[r2SCAN meta-GGA] PdPtSi2S6 in Cm (remark: doubtful: it includes the strain energy of another functional's geometry): E_mix (ref. PdSiS3 and PtSiS3, both C2/m) = -0.917 meV atom⁻¹